Calculated properties

With DFT-PBEsol, we obtain for NiPtCd2Al8 (P2/m) a mean distance from Pt to its 8 nearest neighbours of 2.545 Å and a mean distance from Ni to its 8 nearest neighbours of 2.450 Å.

With DFT-PBE, we obtain for triclinic W$_3$HfO$_8$ (P1, no. 1) a density of 11.01 g/cm³, a mean distance to the nearest neighbour of 2.048 Å, a lattice constant a of 4.800 Å, a lattice constant b of 5.003 Å, a lattice constant c of 5.551 Å and a mean distance from Hf to its 7 nearest neighbours of 2.136 Å.

With DFT-r2SCAN, we obtain for trigonal MoWN$_2$ (P3m1, no. 156) a lattice constant a of 2.848 Å and a lattice constant c of 23.02 Å.

Calculations on a neutral O vacancy (site 4 of 4) in orthorhombic Sn$_2$HfSiO$_8$ (Cmm2, no. 35) (24-atom cell) with DFT-PBEsol yield a calculated widest gap near the Fermi level of 1.578 eV and a calculated gap between filled and empty levels of 1.578 eV.